Simulation summary

According to optB88-vdW//r2SCAN+rVV10, the reaction CoCp(CO)2 → Co(CO)2* + C5H5* (CoCp(CO)2 = dicarbonyl(cyclopentadienyl)cobalt) on a-HfO2 (6.7 OH/nm²) (surface cell area 1.19 nm²) (remark: r2SCAN+rVV10 missed its lab check on barriers; a lower path may exist; one patch of a glass that a learned potential made; the saddle may be that of another motion) has a transition-state energy relative to the adsorbed state of 2.21 eV and a transition-state energy relative to the separated reactants of 1.17 eV.
According to rev-vdW-DF2//r2SCAN+rVV10, the reaction [C8H18O3P]* + Mo(CO)6 → [C8H18O3P]Mo(CO)5* + CO at a full inhibitor layer of octylphosphonic acid (bound by OctPO3H2 → PC8H18O3* + ½ H2; 5.0 per nm²) on bare TiN(100) slab (surface cell area 1.78 nm²) (remark: not checked against measurements; from a constrained structure, not a true saddle; its electronic state is in doubt) has a transition-state energy relative to the adsorbed state of 4.13 eV.